Calculated properties

At the r2SCAN meta-GGA level, the (11-20) Sn2CdMgK4 surface (space group #187) (film thickness 7.8 Å) shows a valence band maximum below the vacuum level of 2.59 eV.

According to r2SCAN meta-GGA, the (100) ZnHg2Cd2Te5 surface (space group #119) (film thickness 6.8 Å) has a valence band maximum below the vacuum level of 5.13 eV.

According to EV93, a free-standing 2D crystal of PtSnHfS6 (space group #149) (2 layers thick) has a valence band maximum below the vacuum level of 6.31 eV.

According to r2SCAN+D3(BJ), a free-standing 2D crystal of ScTeI (space group #59) (2 layers thick) has a valence band maximum below the vacuum level of 5.49 eV.